Relaxed structures from a DFT study of an In vacancy near the interface of Al2O3 on In-terminated InP(001)

They can include metastable forms and reference structures, such as a clean host or a free molecule. Learned potentials proposed many of the starting structures, and made any amorphous part.

A periodic cell (Al58H2In55O98P48, charge +2, net moment 1 μB), relaxed in r2SCAN:
261
Lattice="11.8136 0 0 0 11.8136 0 0.3338 0.4991 31.6408" pbc="T T T"
In 0.5 0.149 0.046
In 8.973 3.063 0.125
In 11.501 6.301 0.143
O 7.905 10.873 0.097
In 2.74 3.323 0.201
In 6.07 0.043 0.427
In 8.927 9.244 0.891
In 2.931 9.089 0.984
P 4.529 4.742 1.554
P 7.431 1.775 1.709
P 10.301 4.64 1.688
P 1.565 1.707 1.816
P 1.371 7.394 1.844
P 7.335 7.481 1.762
P 10.664 10.777 1.861
P 4.566 10.619 2.039
In 8.993 0.308 3.21
In 11.844 3.194 3.182
In 5.923 3.277 3.152
In 3.092 6.069 3.226
In 8.874 6.089 3.25
In 0.071 9.103 3.314
In 3 0.322 3.386
In 6.004 8.978 3.372
P 1.589 4.597 4.696
P 10.405 7.56 4.726
P 7.547 10.55 4.695
P 4.584 1.757 4.751
P 10.417 1.756 4.768
P 7.432 4.623 4.757
P 4.472 7.559 4.809
P 1.595 10.534 4.809
In 0.083 0.232 6.223
In 6.053 0.208 6.188
In 3.055 3.164 6.235
In 0.129 6.105 6.181
In 8.98 9.072 6.22
In 8.938 3.191 6.259
In 6.008 6.11 6.265
In 3.053 9.076 6.303
P 1.603 1.668 7.718
P 7.508 1.657 7.729
P 4.54 4.616 7.729
P 10.485 4.638 7.706
P 1.581 7.555 7.731
P 7.527 7.588 7.721
P 10.459 10.528 7.715
P 4.587 10.555 7.714
In 3.089 0.197 9.205
In 8.996 0.187 9.213
In 6.032 3.148 9.199
In 0.137 3.155 9.205
In 3.07 6.08 9.214
In 9.049 6.134 9.201
In 0.11 9.048 9.206
In 6.044 9.061 9.2
P 7.566 4.626 10.631
P 10.51 1.643 10.684
P 4.55 1.691 10.696
P 1.611 4.615 10.723
P 4.586 7.541 10.66
P 1.615 10.504 10.672
P 7.536 10.502 10.7
P 10.548 7.538 10.757
In 6.07 0.231 12.129
In 9.047 3.171 12.118
In 6.088 6.068 12.128
In 3.025 8.938 12.118
In 3.077 3.155 12.222
In 9.032 9.025 12.174
In 0.157 11.97 12.188
In 0.258 6.102 12.317
P 4.505 10.481 13.489
P 7.599 1.683 13.577
P 4.644 4.614 13.626
P 1.612 1.643 13.701
P 10.485 4.614 13.679
P 7.584 7.485 13.685
P 10.51 10.466 13.676
P 1.809 7.519 13.859
In 6.3 9.343 14.783
In 9.066 0.237 15.086
In 6.101 3.11 15.073
In 3.076 11.858 15.072
In 11.899 3.118 15.178
In 11.871 8.883 15.195
In 9.063 6.016 15.288
In 3.678 6.247 15.393
P 4.783 1.341 16.423
P 1.944 4.541 16.351
P 7.429 10.722 16.504
P 1.443 10.56 16.614
P 10.431 1.665 16.712
P 7.43 4.575 16.679
P 10.624 7.342 16.837
In 3.113 2.675 17.64
In 8.865 8.957 17.578
In 5.98 6.509 17.699
P 2.748 9.24 17.883
In 8.819 3.015 18.218
In 0.261 0.395 18.255
In 1.368 5.829 18.348
O 1.576 8.114 18.354
O 7.072 8.119 18.43
In 6.053 0.327 18.475
O 1.461 2.021 18.781
O 7.757 1.39 19.149
O 4.351 3.351 19.132
O 2.781 10.182 19.155
O 8.51 10.166 19.343
H 9.606 4.03 19.362
O 3.151 6.015 19.634
O 4.241 0.737 19.72
O 5.856 5.944 19.823
Al 7.014 9.255 19.82
O 5.596 10.318 19.792
O 0.647 4.626 19.906
Al 0.806 8.483 19.914
O 11.085 9.271 19.937
Al 4.476 4.857 19.951
Al 1.052 2.916 20.238
O 11.468 11.716 20.165
Al 9.927 10.703 20.329
Al 3.963 10.906 20.307
Al 4.313 2.269 20.736
O 11.794 7.108 20.746
Al 7.87 1.447 20.963
O 11.323 2.482 20.963
O 2.212 8.403 21.004
O 6.169 2.229 21.091
O 2.518 2.948 21.219
Al 2.992 6.864 21.181
O 9.429 0.491 21.316
O 7.063 8.237 21.311
Al 0.358 5.54 21.385
Al 6.104 6.718 21.44
O 4.644 4.076 21.542
Al 10.739 8.438 21.596
O 8.442 3.091 21.688
O 9.403 9.685 21.702
Al 11.272 0.824 21.815
O 3.103 10.688 21.916
Al 10.17 3.291 22.097
Al 6.631 3.695 22.111
O 2.026 5.674 22.112
O 4.464 6.926 22.082
O 7.194 11.977 22.119
O 4.193 1.192 22.316
O 10.8 4.949 22.328
O 1.153 0.926 22.53
O 6.824 5.469 22.483
Al 2.974 4.092 22.581
O 9.69 7.427 22.61
O 12.05 9.158 22.605
Al 2.069 9.315 22.562
Al 8.276 8.632 22.693
Al 5.855 1.081 22.822
Al 8.842 11.517 23.003
Al 2.768 12.159 22.971
O 10.736 11.517 23.236
O 10.885 2.327 23.404
O 6.385 2.697 23.556
Al 10.11 6.055 23.625
O 1.503 3.755 23.731
O 2.771 8.111 23.705
Al 0.946 2.062 23.941
O 4.054 4.753 23.86
O 8.386 10.022 23.898
Al 3.706 6.568 23.995
O 7.48 7.733 24.017
Al 11.694 10.284 23.977
O 8.703 1.15 24.122
Al 7.074 6.045 24.214
O 1.718 10.358 24.183
O 8.803 5.21 24.4
O 2.701 1.248 24.52
O 11.604 6.386 24.542
O 6.035 0.454 24.577
Al 7.21 1.764 24.797
O 5.221 6.874 24.825
Al 1.065 5.127 24.852
Al 10.179 1.651 25.065
Al 2.312 8.976 25.199
Al 8.066 8.97 25.31
O 11.969 1.438 25.384
Al 4.943 4.503 25.366
O 6.669 4.769 25.379
O 2.502 5.985 25.353
O 10.905 9.583 25.378
O 6.269 9.582 25.594
O 9.351 7.602 25.73
O 10.111 3.341 25.94
Al 8.409 4.152 25.868
Al 11.268 7.789 25.851
Al 3.606 1.375 26.049
Al 5.327 8.175 26.046
O 4.536 2.931 26.115
Al 5.996 11.257 26.05
O 7.717 2.525 26.241
O 1.155 8.332 26.336
O 3.64 8.75 26.311
O 0.953 4.291 26.425
O 9.637 0.482 26.454
O 4.48 11.801 26.738
O 8.514 9.735 26.904
Al 10.183 10.54 26.871
Al 0.668 0.984 26.972
O 4.418 5.306 26.968
Al 2.542 5.084 27.127
Al 11.32 3.602 27.219
O 11.018 6.544 27.165
Al 9.25 6.657 27.22
O 6.507 7.451 27.215
O 11.981 11.181 27.209
O 2.311 1.431 27.293
O 8.57 5.059 27.413
O 6.857 12.102 27.395
Al 8.35 1.3 27.575
Al 2.527 8.094 27.709
Al 4.743 3.633 27.878
O 11.465 2.006 28.021
O 1.859 6.435 28.074
Al 5.497 6.319 28.229
O 2.999 3.787 28.347
Al 7.607 8.867 28.262
O 10.753 9.428 28.398
Al 12.018 6.143 28.526
O 4.103 7.55 28.482
Al 5.327 12.159 28.536
O 4.821 2.067 28.619
O 6.097 4.62 28.609
O 6.037 9.686 28.621
O 8.526 2.684 28.748
O 8.788 7.48 28.654
Al 0.351 10.373 28.743
O 11.616 4.439 28.8
O 1.942 9.527 28.821
Al 3.003 1.908 28.922
Al 7.829 4.258 28.887
O 9.17 12.123 29.004
O 3.628 11.94 29.333
Al 10.61 1.233 29.401
Al 5.112 8.544 29.544
Al 9.973 8.403 29.667
O 11.423 7.112 29.789
O 8.433 9.545 29.773
O 6.053 7.078 29.906
O 11.757 11.723 29.875
Al 2.963 10.491 29.954
Al 8.014 11.218 29.985
O 6.409 12.028 30.017
O 1.701 2.163 30.143
Al 0.53 3.509 30.153
O 8.084 4.837 30.596
O 10.879 2.492 30.711
O 4.109 9.352 30.69
H 4.273 3.066 30.83
O 1.25 4.752 31.182
O 10.367 8.456 31.42
O 2.075 10.827 31.429
In 6.77 6.221 31.622

A periodic cell (Al58H2In55O98P48, charge +2, net moment 1 μB), relaxed in r2SCAN:
261
Lattice="11.8136 0 0 0 11.8136 0 0.3338 0.4991 31.6408" pbc="T T T"
In 0.507 0.14 0.067
O 7.91 10.871 0.118
In 8.977 3.067 0.151
In 2.756 3.327 0.226
In 11.507 6.301 0.162
In 6.071 0.038 0.445
In 8.927 9.236 0.917
In 2.926 9.078 0.983
P 4.521 4.759 1.544
P 7.414 1.783 1.704
P 10.289 4.649 1.693
P 1.549 1.716 1.813
P 1.357 7.401 1.842
P 7.312 7.489 1.757
P 10.655 10.784 1.858
P 4.543 10.624 2.029
In 5.893 3.276 3.137
In 8.968 0.306 3.193
In 11.818 3.19 3.177
In 3.064 6.066 3.213
In 8.843 6.088 3.242
In 0.048 9.103 3.305
In 2.973 0.32 3.376
In 5.968 8.978 3.362
P 4.545 1.765 4.732
P 10.373 1.762 4.749
P 1.551 4.605 4.678
P 7.385 4.631 4.736
P 10.363 7.57 4.705
P 7.506 10.558 4.67
P 4.423 7.567 4.788
P 1.556 10.543 4.79
In 0.076 6.106 6.143
In 6.004 0.208 6.15
In 11.843 0.228 6.183
In 3.005 3.164 6.2
In 8.882 3.188 6.218
In 5.947 6.107 6.224
In 8.926 9.073 6.184
In 2.999 9.076 6.269
P 1.534 1.678 7.676
P 7.442 1.669 7.695
P 4.477 4.622 7.698
P 10.412 4.65 7.662
P 1.509 7.568 7.698
P 7.441 7.605 7.675
P 10.39 10.542 7.679
P 4.518 10.568 7.675
In 3.014 0.204 9.139
In 11.861 3.147 9.133
In 2.993 6.082 9.146
In 8.947 6.134 9.119
In 5.962 9.071 9.143
In 11.842 9.053 9.149
In 8.926 0.198 9.156
In 5.959 3.145 9.151
P 10.413 1.665 10.648
P 1.519 4.611 10.643
P 7.487 4.631 10.59
P 4.49 7.553 10.607
P 1.509 10.544 10.613
P 7.443 10.529 10.642
P 4.475 1.682 10.651
P 10.405 7.561 10.677
In 5.995 6.076 12.041
In 2.931 8.98 12.008
In 6.002 0.24 12.083
In 2.964 3.13 12.118
In 8.951 3.178 12.08
In 11.89 6.062 12.146
In 8.912 9.05 12.101
In 11.863 11.987 12.136
P 4.436 10.476 13.424
P 4.527 4.609 13.524
P 7.497 1.719 13.584
P 7.462 7.501 13.62
P 1.518 7.587 13.627
P 10.345 10.52 13.619
P 1.514 1.66 13.653
P 10.418 4.588 13.656
In 6.145 9.29 14.782
In 5.906 3.101 15.015
In 3.247 6.257 14.983
In 3.011 11.873 14.958
In 8.959 0.272 15.097
In 9.026 6.114 15.143
In 11.681 8.911 15.086
In 11.788 3.059 15.185
P 1.84 4.526 16.334
P 4.696 1.319 16.407
P 1.387 10.521 16.427
P 7.286 10.72 16.497
P 7.51 4.484 16.557
P 10.484 1.501 16.78
P 10.482 7.405 16.796
In 3.086 2.71 17.604
In 8.86 9.124 17.591
P 2.516 9.29 17.927
In 6.881 6.251 18.132
In 8.902 2.892 18.186
O 1.488 7.969 18.25
In 6.031 0.306 18.449
In 1.496 5.819 18.367
In 0.487 12 18.373
O 7.165 8.177 18.596
O 1.51 1.975 18.812
O 4.393 3.406 19.088
O 7.702 1.41 19.18
O 1.906 10.135 19.161
H 9.456 4.059 19.34
O 8.505 10.285 19.386
O 3.288 6.037 19.613
O 4.25 0.784 19.705
Al 0.862 8.639 19.831
O 0.748 4.608 19.915
Al 4.575 4.886 19.95
O 11.039 9.274 19.912
O 6.039 5.875 19.987
Al 7.066 9.351 19.972
O 5.649 10.425 20.037
Al 1.11 2.885 20.264
O 11.495 11.72 20.25
Al 9.954 10.734 20.369
Al 4.353 2.347 20.644
O 11.824 7.14 20.703
Al 4.293 11.267 20.873
Al 7.874 1.442 20.986
O 11.368 2.495 20.986
O 2.226 8.33 20.977
O 6.141 2.201 21.165
Al 3.043 6.841 21.167
O 2.605 2.872 21.258
Al 0.379 5.572 21.35
O 9.447 0.526 21.353
O 7.097 8.26 21.405
O 4.675 4.083 21.535
Al 6.157 6.744 21.588
Al 10.766 8.422 21.552
O 8.439 3.094 21.717
O 9.424 9.693 21.724
Al 11.299 0.84 21.861
O 3.039 10.572 21.951
Al 10.192 3.295 22.106
O 2.063 5.651 22.079
O 4.489 6.924 22.115
Al 6.642 3.688 22.17
O 7.229 11.962 22.155
O 4.298 0.73 22.279
O 10.828 4.958 22.309
Al 2.055 9.207 22.521
O 1.187 0.9 22.581
Al 2.997 4.101 22.592
O 6.847 5.453 22.579
O 9.728 7.426 22.613
O 0.245 9.152 22.612
Al 8.342 8.641 22.75
Al 5.904 1.038 22.899
Al 8.872 11.533 23.043
Al 2.697 11.948 23.135
O 10.751 11.528 23.271
O 10.919 2.328 23.41
O 6.36 2.675 23.604
Al 10.152 6.053 23.626
O 1.538 3.761 23.737
O 2.763 8.091 23.725
O 4.091 4.747 23.867
O 8.43 10.031 23.941
Al 0.996 2.071 23.953
Al 3.73 6.564 24.027
Al 11.707 10.282 23.98
O 8.726 1.182 24.142
O 7.522 7.731 24.052
O 1.761 10.405 24.182
Al 7.132 6.047 24.286
O 8.854 5.217 24.434
O 2.793 1.262 24.517
O 11.639 6.383 24.55
O 6.096 0.436 24.629
O 5.248 6.876 24.85
Al 7.237 1.772 24.855
Al 1.092 5.125 24.874
Al 10.22 1.653 25.084
Al 2.341 8.995 25.204
O 12.02 1.439 25.391
Al 4.981 4.505 25.384
O 6.712 4.76 25.417
O 2.536 5.976 25.365
Al 8.094 8.973 25.351
O 10.943 9.584 25.389
O 6.299 9.575 25.612
O 9.386 7.612 25.759
O 10.156 3.342 25.95
Al 8.462 4.152 25.904
Al 11.299 7.79 25.868
Al 3.652 1.38 26.083
O 4.582 2.932 26.128
Al 5.353 8.175 26.082
Al 6.037 11.241 26.101
O 7.758 2.536 26.284
O 1.188 8.339 26.331
O 3.668 8.775 26.305
O 0.989 4.287 26.44
O 9.671 0.486 26.464
O 4.512 11.794 26.758
O 8.544 9.748 26.926
Al 10.217 10.546 26.893
Al 0.699 0.993 26.993
O 4.452 5.308 26.978
Al 2.576 5.086 27.149
Al 11.353 3.61 27.243
O 11.061 6.546 27.179
Al 9.293 6.662 27.248
O 6.558 7.441 27.215
O 12.016 11.186 27.216
O 2.344 1.441 27.305
O 8.621 5.061 27.44
O 6.89 12.113 27.42
Al 8.387 1.302 27.607
Al 2.555 8.107 27.712
Al 4.78 3.637 27.895
O 11.483 2.009 28.027
O 1.891 6.446 28.08
Al 5.542 6.319 28.238
Al 7.642 8.872 28.286
O 3.036 3.795 28.358
O 10.782 9.437 28.407
O 4.145 7.561 28.45
O 4.848 2.069 28.624
O 6.137 4.62 28.612
Al 12.055 6.152 28.552
O 6.059 9.681 28.606
Al 5.353 12.166 28.563
O 8.822 7.488 28.674
O 8.571 2.689 28.771
O 11.647 4.448 28.814
O 1.973 9.535 28.814
Al 0.38 10.383 28.759
Al 3.029 1.921 28.949
Al 7.866 4.261 28.913
O 9.199 12.125 29.02
O 3.653 11.949 29.348
Al 10.632 1.248 29.422
Al 5.135 8.548 29.542
Al 10.002 8.415 29.689
O 11.459 7.134 29.8
O 8.456 9.556 29.783
O 6.075 7.082 29.902
O 11.777 11.732 29.878
Al 2.987 10.497 29.959
Al 8.041 11.228 30.011
O 6.431 12.024 30.029
O 1.705 2.166 30.138
Al 0.545 3.515 30.182
O 8.101 4.848 30.61
O 10.892 2.504 30.725
O 4.127 9.349 30.685
H 4.255 3.03 30.836
O 1.27 4.766 31.188
O 10.373 8.455 31.437
O 2.076 10.817 31.417
In 6.777 6.227 31.636

A periodic cell (Al58H2In55O98P48, charge +1), relaxed in r2SCAN:
261
Lattice="11.8136 0 0 0 11.8136 0 0.3338 0.4991 31.6408" pbc="T T T"
In 0.507 0.133 0.05
In 8.963 3.068 0.137
O 7.896 10.849 0.106
In 2.742 3.311 0.226
In 11.502 6.285 0.151
In 6.067 0.024 0.442
In 2.917 9.061 0.95
In 8.915 9.216 0.904
P 4.528 4.723 1.568
P 7.427 1.758 1.714
P 10.295 4.626 1.698
P 1.558 1.681 1.82
P 1.367 7.376 1.845
P 7.314 7.456 1.765
P 10.659 10.744 1.865
P 4.545 10.585 2.026
In 8.981 0.27 3.215
In 5.913 3.244 3.17
In 11.824 3.155 3.191
In 3.074 6.038 3.236
In 8.85 6.056 3.261
In 0.056 9.067 3.329
In 2.986 0.279 3.396
In 5.972 8.944 3.378
P 1.572 4.552 4.704
P 10.388 7.513 4.744
P 7.52 10.512 4.699
P 4.566 1.716 4.767
P 10.396 1.718 4.78
P 7.415 4.588 4.78
P 4.447 7.52 4.823
P 1.575 10.499 4.826
In 6.025 0.154 6.205
In 11.868 0.187 6.236
In 0.099 6.034 6.197
In 8.95 9.028 6.222
In 3.027 3.113 6.251
In 8.916 3.139 6.276
In 5.976 6.064 6.28
In 3.015 9.015 6.316
P 1.567 1.618 7.749
P 7.492 7.551 7.732
P 4.541 10.499 7.73
P 10.425 10.485 7.729
P 7.488 1.601 7.751
P 4.503 4.569 7.752
P 10.475 4.554 7.751
P 1.531 7.495 7.752
In 5.984 3.071 9.202
In 3.014 6.013 9.229
In 9.021 6.081 9.183
In 6.009 9.02 9.211
In 11.856 8.973 9.215
In 3.027 11.927 9.222
In 8.983 11.953 9.24
In 0.114 3.062 9.285
P 7.555 4.549 10.601
P 4.506 1.589 10.695
P 4.519 7.507 10.654
P 1.546 10.402 10.714
P 7.488 10.49 10.717
P 10.522 1.49 10.814
P 1.57 4.565 10.799
P 10.446 7.513 10.783
In 6.042 5.998 12.031
In 9.052 3.131 12.104
In 2.998 2.97 12.222
In 3.04 8.934 12.168
In 8.865 8.951 12.204
In 6.024 11.99 12.186
In 0.174 6.111 12.319
In 0.154 11.749 12.372
P 4.676 4.432 13.485
P 7.582 1.692 13.569
P 7.349 7.495 13.628
P 4.501 10.452 13.552
P 10.489 4.571 13.7
P 1.582 1.471 13.842
P 1.736 7.515 13.862
P 10.27 10.134 14.023
In 3.438 5.979 14.986
In 9.036 6.206 15.009
In 6.223 3.236 15.083
In 5.814 8.955 15.113
In 8.836 11.972 15.124
In 11.814 2.987 15.215
In 3.265 11.865 15.24
P 10.479 8.564 15.662
In 1.214 8.582 16.238
P 1.895 4.349 16.298
P 4.944 1.502 16.439
P 7.079 10.744 16.434
P 10.355 1.522 16.725
P 7.64 4.73 16.655
P 4.328 7.611 16.692
P 2.104 10.732 17.388
In 8.812 9.324 17.476
In 3.158 2.601 17.676
In 6.305 6.555 17.863
O 0.992 7.555 18.144
In 8.893 3.032 18.214
In 0.247 0.431 18.309
In 1.614 5.596 18.345
In 6.124 0.346 18.459
O 7.459 8.121 18.582
O 2.938 10.323 18.682
O 1.472 2.051 18.823
O 7.773 1.476 19.167
O 4.386 3.349 19.158
O 8.524 10.376 19.338
H 9.702 4.04 19.353
O 3.272 5.969 19.632
O 4.268 0.755 19.663
Al 0.665 8.254 19.7
O 5.62 10.293 19.762
O 0.703 4.615 19.948
O 5.995 5.912 19.895
O 11.059 9.245 19.865
Al 7.115 9.328 19.871
Al 4.594 4.843 19.971
Al 3.937 10.887 20.101
O 11.509 11.707 20.234
Al 1.083 2.911 20.293
Al 9.968 10.736 20.338
Al 4.332 2.239 20.745
O 11.698 7.077 20.806
O 2.142 8.367 20.769
Al 7.886 1.471 20.976
O 11.331 2.498 20.974
O 6.172 2.209 21.129
Al 3.013 6.884 21.113
O 2.57 2.942 21.245
O 9.449 0.535 21.337
Al 0.365 5.537 21.405
O 7.077 8.293 21.358
Al 6.148 6.758 21.482
O 4.702 4.077 21.567
Al 10.74 8.442 21.572
O 8.438 3.12 21.705
O 9.409 9.694 21.672
O 3.03 10.674 21.702
Al 11.28 0.851 21.84
O 4.476 6.958 22.038
Al 10.171 3.301 22.108
Al 6.617 3.715 22.133
O 2.057 5.703 22.086
O 7.223 11.985 22.134
O 4.2 1.109 22.308
O 10.807 4.949 22.354
Al 2.035 9.303 22.362
O 1.166 0.949 22.522
O 6.834 5.496 22.528
Al 3.004 4.118 22.571
O 9.694 7.462 22.635
O 12.05 9.179 22.567
Al 8.301 8.663 22.714
Al 5.862 1.074 22.821
Al 2.749 12.079 22.949
Al 8.857 11.557 23.015
O 10.747 11.54 23.244
O 10.905 2.337 23.406
O 6.37 2.711 23.574
Al 10.121 6.08 23.626
O 2.757 8.136 23.566
O 1.528 3.781 23.716
O 4.074 4.783 23.847
Al 1 2.075 23.941
Al 3.721 6.602 23.944
O 8.424 10.052 23.903
Al 11.731 10.31 23.935
O 7.501 7.768 24.042
O 8.719 1.188 24.131
O 1.787 10.426 24.051
Al 7.089 6.081 24.242
O 8.819 5.25 24.426
O 2.72 1.245 24.499
O 11.625 6.412 24.526
O 6.059 0.466 24.585
Al 7.219 1.788 24.803
Al 1.089 5.161 24.83
O 5.231 6.919 24.789
Al 10.207 1.683 25.064
Al 2.349 9.014 25.07
Al 4.963 4.504 25.342
O 2.52 6.04 25.31
Al 8.094 9.001 25.317
O 12 1.477 25.385
O 6.682 4.796 25.392
O 10.952 9.624 25.352
O 6.305 9.615 25.602
O 9.394 7.644 25.726
Al 11.304 7.824 25.821
O 10.137 3.371 25.938
Al 8.431 4.178 25.875
Al 3.619 1.384 26.033
Al 5.353 8.204 26.025
O 4.549 2.941 26.099
Al 6.017 11.282 26.061
O 7.736 2.552 26.243
O 1.202 8.382 26.238
O 3.664 8.811 26.199
O 0.984 4.33 26.406
O 9.665 0.513 26.455
O 4.5 11.824 26.744
O 4.436 5.326 26.932
O 8.557 9.77 26.899
Al 10.222 10.571 26.854
Al 0.69 1.02 26.973
Al 2.567 5.124 27.105
Al 11.352 3.638 27.21
O 11.065 6.591 27.154
Al 9.294 6.687 27.209
O 6.559 7.465 27.171
O 12.004 11.215 27.198
O 2.335 1.46 27.289
O 8.611 5.09 27.413
O 6.877 12.132 27.399
Al 8.374 1.325 27.576
Al 2.556 8.155 27.611
Al 4.76 3.658 27.857
O 11.484 2.042 28.017
O 1.894 6.497 28.028
Al 5.534 6.339 28.176
O 3.02 3.827 28.329
Al 7.658 8.896 28.254
O 4.154 7.614 28.357
O 10.793 9.446 28.386
Al 12.065 6.186 28.516
Al 5.348 12.202 28.541
O 4.839 2.102 28.615
O 6.126 4.64 28.563
O 8.824 7.502 28.646
O 6.088 9.693 28.617
O 8.555 2.712 28.738
Al 0.381 10.404 28.73
O 11.66 4.479 28.786
O 1.979 9.566 28.756
Al 3.021 1.944 28.923
Al 7.853 4.283 28.88
O 9.183 12.153 29.012
O 3.654 11.97 29.336
Al 10.624 1.267 29.397
Al 5.13 8.554 29.502
Al 10.011 8.422 29.665
O 11.476 7.147 29.787
O 8.479 9.57 29.76
O 6.027 7.065 29.878
Al 2.988 10.506 29.922
O 11.771 11.75 29.86
Al 8.032 11.234 29.99
O 6.426 12.048 30.018
O 1.706 2.184 30.127
Al 0.54 3.531 30.153
O 8.079 4.845 30.593
O 4.114 9.343 30.649
O 10.883 2.525 30.701
H 4.254 3.056 30.824
O 1.262 4.764 31.188
O 10.357 8.432 31.424
O 2.07 10.806 31.385
In 6.744 6.218 31.615
